Formula  Space group  System  Functional  Surface energy σ [J/m^2]
orthorhombic Co2Cu5 (100)  Immm, orthorhombic  4.9 Å thin film  PET-OMat-S (machine-learned potential)  1.8
tetragonal SrScP (100)  P4/nmm, tetragonal  16.6 Å thin film  DFT-PBEsol  0.9